formula; space group; functional; average volume per atom [A^3/atom]
ordered W0.5Mo0.5Ru; P4/mmm; HSE06 hybrid DFT; 14
MoPdZn2; P4/mmm; r2SCAN meta-GGA; 14